Simulation summary

SmCdB₅O₁₀ [P2₁/c, #14] / hybrid DFT (HSE06) (remark: 4f levels left out) / calculated minimum direct energy gap 6.61 eV